Crystal  Space group  System  Functional  Result
orthorhombic TiZrGe2O8  Cmm2, #35  (010) facet, 9.8 Å thick film  DFT-LDA  EA 6.21 eV
cubic Rh6Sc2B  Fm-3m, #225  neutral missing rhodium atom, 36-atom host supercell, chemical potentials taken from the elemental phases  GGA-PBEsol  ΔEf 2.29 eV